Computed values

Compound & Symmetry & Theory & Result \\
\hline
Cu$_{2}$MnO$_{4}$Sb & P$\bar{3}$m1 & r²SCAN+U & local magnetic moment on Cu -0.07 μ_B; local magnetic moment on Mn 3.89 μ_B \\
Br$_{2}$Cl$_{4}$PuTl$_{2}$ & C2/m & r²SCAN+U & local magnetic moment on Pu 3.89 μ_B; local magnetic moment on Br -0.03 μ_B \\
CoGaNi$_{6}$ & P4/mmm & DFT (r2SCAN) & local magnetic moment on Co 2.09 μ_B; local magnetic moment on Ga -0.03 μ_B \\
Fe$_{3}$Ga$_{2}$ & R$\bar{3}$m & DFT (r2SCAN) & local magnetic moment on Fe 2.42 μ_B \\
SrCuZn2F8 & Cmmm & r²SCAN+U & local magnetic moment on Cu 0.82 μ_B \\
Al$_{2}$MgNi$_{9}$ & P4/mmm & DFT (r2SCAN) & local magnetic moment on Al -0.03 μ_B \\
Li3MnAl2O6 & P-1 & r²SCAN+U & local magnetic moment on Mn 3.25 μ_B \\
O$_{6}$PaRa$_{2}$Sr & C2/m & DFT (r2SCAN) & local magnetic moment on Pa 0.07 μ_B \\
Ga$_{2}$Sr$_{8}$Zn & C2/m & DFT (r2SCAN) & local magnetic moment on Zn -0.17 μ_B; local magnetic moment on Ga -0.07 μ_B \\
F$_{11}$Mn$_{6}$O & C2 & r²SCAN+U & local magnetic moment on O -0.05 μ_B \\
K2UPuS4 & P2/m & r²SCAN+rVV10 & local magnetic moment on U 2.47 μ_B; local magnetic moment on Pu 4.85 μ_B \\
Fe2MnAl & P4mm & DFT (r2SCAN) & local magnetic moment on Mn 3.33 μ_B; local magnetic moment on Al -0.13 μ_B \\